Simulation summary

* ordered Hf0.5Zr0.5S1.5Te0.5 [P-3m1, trigonal], neutral vacancy on the S sublattice (V_S) (site 2 of 3), 36-atom supercell, referenced to the pure elements: HSE06+D3(BJ) (remark: doubtful: it includes the strain energy of another functional's geometry) formation energy 4.88 eV